Computed values

Fe5Co5Al6Si4 (I-4), element: Fe by r²SCAN, calibrated -> ⁵⁷Fe isomer shift 0.23 mm/s